Calculated properties

Task: estimate the optB88-vdW on rev-vdW-DF2 geometries result for an ordered monolayer of C6H6O (R-OH → RO* + H*, R = phenyl, H* on a surface anion) on bare (100)-oriented MgO surface (3.25 molecules/nm², 2 per cell) (remark: this kind of calculation missed its lab check; such changes were mostly too negative; protons moved, so the layer isn't quite the equation's product).
Answer: work function shift ΔΦ on coating (vacuum-level step, excluding band bending) 0.59 eV

Q: What does r²SCAN ΔSCF on r²SCAN+rVV10 geometries give for an N atom (in a molecule with no bond to the surface; bonded to 2 C and Hf; one of 4 alike) of intact adsorbed Hf(NEtMe)4 on α-cristobalite SiO2 (101) with silanol number α_OH = 4.9 nm⁻² (single silanols) (adsorption density 0.61 nm⁻²) (remark: not checked against measurements; at best metastable, as a reacted form is lower)?
A: The N 1s core-electron binding energy (CEBE) relative to that of N with 2 C and one Hf as bonded neighbors in the free TEMAH molecule is 0.21 eV.

Task: estimate the HSE result for the Ge(Al)-Mg(Al) associate in wurtzite AlN [P63mc] (ground-state structure at each charge state q) (remark: its two charges lie on unlike sites or axes; not checked against measurements).
Answer: (+1/0) CTL above the VBM 0.23 eV, pressure coefficient of ε(+1/0) − E_V -5 meV/GPa and pressure coefficient of the (+1/0) transition level relative to the conduction band, as depth below the CBM 48 meV/GPa

Task: estimate the r²SCAN+rVV10//rev-vdW-DF2 result for the reaction Ti(N(CH3)2)4(g) → Ti(s) + 4 HCN(g) + 2 H2(g) + 4 CH4(g) (remark: this method missed its lab check, putting depositions too far uphill).
Answer: reaction energy (electronic) 7.66 eV, Gibbs free energy of reaction at 200 °C and 1 bar partial pressure of each gas 0.61 eV, Gibbs free energy of reaction at 300 °C and 1 bar partial pressure of each gas -0.65 eV and Gibbs free energy of reaction at 400 °C and 1 bar partial pressure of each gas -1.91 eV